monoclinic β polymorph of Ga2O3 (C2/m) with Ga-site V doping (site fraction 8.33%, dopant density 3.2×10²¹/cm³), neutral dopants periodically arranged on sites with 6-fold oxygen coordination, undoped lattice constants from r2SCAN, SOC omitted
functional: LAK on r2SCAN geometries
remark: not checked against measurements
band centre of the lowest spin-majority V d band within the conduction band, measured from the valence band maximum: 3.63 eV
onset of the lowest majority-spin V d-derived states in the conduction band above the VBM: 3.57 eV
top of the lowest spin-majority V d-derived band in the CB, measured from the VBM: 3.72 eV
electron filling of the lowest-lying majority-spin vanadium d level within the conduction band: 0.0 %
V weight of the lowest majority-spin V d level in the conduction band: 88 %